When tetragonal Zr2Nb in P4/nmm is calculated with DFT-r2SCAN, the modulus of elasticity in shear is 26 GPa and the Young's modulus is 73 GPa.